Computed values

BaLaAuTeSe2 in Cmcm, holes | HSE06 + spin-orbit coupling | thermopower at 600 K for a doping level of 1e+18 cm⁻³: 562 μV K⁻¹ | thermopower at 600 K for a doping level of 1e+19 cm⁻³: 365 μV K⁻¹ | thermopower at 600 K for a doping level of 1e+20 cm⁻³: 180 μV K⁻¹ | thermopower at 600 K for a doping level of 1e+21 cm⁻³: 54 μV K⁻¹